At the DFT-PBEsol level, C transport along the coincidence interface of Mo(110) with β-Si₃N₄(0001) (coincidence-site match of 15:2 surface cells, θ = 19.5°, Si₃N₄ strain 3.6%, 1.5%) (remark: the same calculation in r2SCAN missed its lab check; an idealized interface; some host atoms leave their sites in the lowest form) shows an excess energy of C on an interstitial site over the most favorable C configuration there of 0.00 eV.